Calculated properties

compound & system & functional & remark & Δn$_{s}$ in the atomic sphere relative to the same atom without the defect \\
\hline
underdense amorphous InGaZnO$_{4}$ of density 5.53 g/cm³ & Ga atom (with a share of the trapped electrons; neighbours O at 1.86, 1.86 and 1.93 Å; nearest metal In at 2.65 Å; 1.8 Å from the defect) at an O vacancy (charge 0; the missing O was bonded to 2 In and 1 Ga; nearest metals Ga at 1.8 Å, In at 1.8 Å, In at 2.7 Å, Ga at 2.9 Å and Zn at 3.3 Å) & r2SCAN & a learned potential made the glass & 0.08 \\